Within HSE, Pt2BiSbAs2 (P2_1, No. 4) (remark: doubtful: it includes the strain energy of another functional's geometry) is found to have a PtSbAs–PtBiAs mixing energy (P213 endmembers as reference) of 7.900 meV/atom.